First-principles data

Compound; Symmetry; System; Functional; Average DOS within approximately ±0.4 eV of the Fermi level [states/eV per atom]
AuIn4PdSr2; Amm2; Pt at the Pd position (Pt_Pd), on 1 of 4 sublattice sites; DFT (r2SCAN); 0.384
Pd4V3; P6/mmm; neutral vanadium on the Pd site (14-fold site), 28-atom supercell; hybrid DFT (HSE06); 0.651